{"formula": "ordered CaAuP0.5Sb0.5", "sg": "#156", "case": "neutral V_Ca (site 1 of 2), supercell size: 24 atoms", "xc": "r²SCAN+SOC", "remark": "doubtful", "mean density of states in a window of roughly ±0.4 eV centred on EF [states/eV per atom]": 0.250}
{"formula": "ordered BaCu2Sn0.5Ge1.5", "sg": "#115", "case": "neutral V_Ge (4-fold site), supercell size: 30 atoms", "xc": "r²SCAN", "mean density of states in a window of roughly ±0.4 eV centred on EF [states/eV per atom]": 0.495}
{"formula": "Sc2ZrGa9", "sg": "P4/mmm", "xc": "mBEEF", "mean density of states in a window of roughly ±0.4 eV centred on EF [states/eV per atom]": 0.382}
{"formula": "Hf3Pd3Zn2", "sg": "#193", "case": "Li_Pd, site fraction 1/12", "xc": "r²SCAN", "mean density of states in a window of roughly ±0.4 eV centred on EF [states/eV per atom]": 0.587}
{"formula": "Ti2AlC MAX phase", "sg": "#194", "case": "Sn_Al, with 12.5% tin", "xc": "r²SCAN", "mean density of states in a window of roughly ±0.4 eV centred on EF [states/eV per atom]": 0.359}
{"formula": "Y2CrAgC", "sg": "#123", "xc": "r²SCAN", "mean density of states in a window of roughly ±0.4 eV centred on EF [states/eV per atom]": 0.419, "degree of spin polarisation around EF [%]": -5.90, "maximum spin magnetic moment on a single atom [Bohr magnetons]": 2.489}
{"formula": "Sc3Pd2In4", "sg": "#174", "case": "neutral Sc_In (9-fold site), supercell size: 27 atoms", "xc": "LAK", "mean density of states in a window of roughly ±0.4 eV centred on EF [states/eV per atom]": 0.505}
{"formula": "La2Ir4ZnGe3", "sg": "#115", "xc": "DFT-LDA", "mean density of states in a window of roughly ±0.4 eV centred on EF [states/eV per atom]": 0.551}
{"formula": "ordered In0.2Ga0.8As0.6Sb0.4", "sg": "#160", "case": "Ge_Ga (next to 3 As and 1 Sb), site fraction 1/12", "xc": "GGA-PBEsol", "remark": "doubtful: it relaxed to a cell whose proportions differ from the given one's by over 8%", "mean density of states in a window of roughly ±0.4 eV centred on EF [states/eV per atom]": 0.112}
{"formula": "Hf2Zn3Ga", "sg": "Pmm2", "case": "Al substituting for Zn (next to 2 Ga and 1 Zn), 1 in 18", "xc": "HSE", "mean density of states in a window of roughly ±0.4 eV centred on EF [states/eV per atom]": 0.331}
{"formula": "Fe3GaAl", "sg": "#166", "case": "Cd_Al, with 16.7% cadmium", "xc": "GGA-PBEsol", "mean density of states in a window of roughly ±0.4 eV centred on EF [states/eV per atom]": 0.794, "degree of spin polarisation around EF [%]": -25.90, "net spin magnetisation per cell [Bohr magnetons]": 32.74, "maximum spin magnetic moment on a single atom [Bohr magnetons]": 1.923}
{"formula": "Fe3Co7", "sg": "#187", "xc": "mBEEF", "mean density of states in a window of roughly ±0.4 eV centred on EF [states/eV per atom]": 0.959, "degree of spin polarisation around EF [%]": -70.37, "maximum spin magnetic moment on a single atom [Bohr magnetons]": 2.535}
{"formula": "MgSc2In", "sg": "Pmmm", "case": "neutral Sc vacancy, 32-atom cell", "xc": "HSEsol", "mean density of states in a window of roughly ±0.4 eV centred on EF [states/eV per atom]": 0.586}
{"formula": "ordered Y3GeSe1.5S0.5", "sg": "#2", "case": "neutral V_Se (site 2 of 2), supercell size: 36 atoms", "xc": "HSE", "mean density of states in a window of roughly ±0.4 eV centred on EF [states/eV per atom]": 0.266}
{"formula": "Ta2RhAl3", "sg": "#194", "case": "Hf_Ta, site fraction 1/12", "xc": "vdW-DF3-opt1", "mean density of states in a window of roughly ±0.4 eV centred on EF [states/eV per atom]": 0.630}
{"formula": "Al4Zr2C5", "sg": "R-3m", "case": "Na substituting for Zr, 1 in 6", "xc": "HSE", "mean density of states in a window of roughly ±0.4 eV centred on EF [states/eV per atom]": 0.284}
{"formula": "V3Mo2Pd", "sg": "#123", "case": "neutral Mo_V (next to 4 Mo, 4 Pd and 6 V), supercell size: 24 atoms", "xc": "vdW-DF-cx", "mean density of states in a window of roughly ±0.4 eV centred on EF [states/eV per atom]": 0.985}
{"formula": "AgCu5", "sg": "#123", "xc": "HSE", "mean density of states in a window of roughly ±0.4 eV centred on EF [states/eV per atom]": 0.230}
{"formula": "La2AgCu3As4", "sg": "#115", "case": "neutral V_As (site 3 of 3), supercell size: 30 atoms", "xc": "HSEsol", "mean density of states in a window of roughly ±0.4 eV centred on EF [states/eV per atom]": 0.210}
{"formula": "Ti6BP2", "sg": "#189", "case": "neutral V_Ti (12-fold site), supercell size: 27 atoms", "xc": "TM", "mean density of states in a window of roughly ±0.4 eV centred on EF [states/eV per atom]": 0.659}
{"formula": "ordered ZrW0.5Mo0.5S4", "sg": "#25", "case": "neutral V_S (next to 2 Mo and 1 Zr), supercell size: 24 atoms", "xc": "rVV10", "mean density of states in a window of roughly ±0.4 eV centred on EF [states/eV per atom]": 0.547}
{"formula": "ordered Hf0.25Zr0.75Se1.5Te0.5", "sg": "#156", "case": "neutral V_Se (site 2 of 6), supercell size: 36 atoms", "xc": "r²SCAN+D3(BJ)", "mean density of states in a window of roughly ±0.4 eV centred on EF [states/eV per atom]": 0.338}
{"formula": "VPt2S6", "sg": "P-3m1", "case": "Cr substituting for V, 1 in 4", "xc": "r²SCAN", "mean density of states in a window of roughly ±0.4 eV centred on EF [states/eV per atom]": 0.269, "degree of spin polarisation around EF [%]": 65.59, "net spin magnetisation per cell [Bohr magnetons]": 5.562, "maximum spin magnetic moment on a single atom [Bohr magnetons]": 2.827}
{"formula": "Pd3Te2Se2", "sg": "#8", "xc": "GGA-PBEsol", "mean density of states in a window of roughly ±0.4 eV centred on EF [states/eV per atom]": 0.486, "G_VRH [GPa]": 24.70, "polycrystalline Young's modulus (Hill) [GPa]": 68.10, "formation energy referenced to the C2/m phases of Pd3Te4 and Pd3Se4 [meV atom⁻¹]": 7.615, "VRH Poisson's ratio": 0.379, "vL (polycrystal) [km s⁻¹]": 3.890}